| Crystal | Symmetry | Functional | Result |
|---|---|---|---|
| HfTa5Mo6 | Immm | r2SCAN | ρ_calc 13.63 g/cm^3; energy relative to the most stable decomposition products 36 meV per atom; cohesive energy of the solid 6.81 eV atom⁻¹; total DOS at the Fermi energy 0.84 per eV per atom |
| KNF5 | P-1 | r2SCAN | ρ_calc 2.03 g/cm^3; energy relative to the most stable decomposition products 22 meV per atom; cohesive energy of the solid 2.59 eV atom⁻¹ |
| Ca3Sn2O7 | Cmc2_1 | r2SCAN | ρ_calc 4.99 g/cm^3; energy relative to the most stable decomposition products 25 meV per atom; cohesive energy of the solid 5.33 eV atom⁻¹ |
| Si2Te | I-42m | r2SCAN+rVV10 | ρ_calc 3.93 g/cm^3; energy relative to the most stable decomposition products 128 meV per atom; cohesive energy of the solid 3.97 eV atom⁻¹ |
| orthorhombic PdGe | - | revTPSS | ρ_calc 9.43 g/cm^3; total DOS at the Fermi energy 0.26 per eV per atom |
| Al53SbN54 | R3 | r2SCAN | ρ_calc 3.37 g/cm^3; energy relative to the most stable decomposition products 39 meV per atom; cohesive energy of the solid 5.74 eV atom⁻¹ |
| Cu12OsO4(PO4)3 | Cm | r2SCANh | ρ_calc 5.81 g/cm^3; energy relative to the most stable decomposition products 157 meV per atom |
| ZrMoN | P4/nmm | r2SCAN+rVV10 | ρ_calc 8.33 g/cm^3; energy relative to the most stable decomposition products 30 meV per atom; cohesive energy of the solid 6.92 eV atom⁻¹; total DOS at the Fermi energy 0.39 per eV per atom |